DFT results

LDA (VWN) predicts that W2CoAl3 [R-3m] (-1.5% biaxial strain in the (0001) plane) has a computed E_gap of 0.00 eV.